Computed values

| Crystal | Space group | Case | Theory | Remark | CBM effective mass [m0] |
|---|---|---|---|---|---|
| C8H6N2O2Se4 | P-1, No. 2 | under 1.5 GPa pressure | HISS | doubtful | 0.62 |
| indium selenide bromide | P2_1/m, No. 11 | - | PBEsol+D3(BJ) | - | 0.17 |
| KAlO2 | Pbca | +1.6% biaxial strain in the (001) plane | r²SCAN+rVV10 | - | 0.43 |
| MgSc2S4 | R-3m | - | r²SCAN+D3(BJ) | - | 1.50 |